Simulation summary

Formula	Symmetry	Theory	Formation energy per atom [eV/atom]
AlIn4NAs3Sb	Cm	PET-OMAD-S (machine-learned potential)	-0.09
Ca₃Pt₂In₃	P6̄2m, #189	PET-OMat-S (machine-learned potential)	-0.67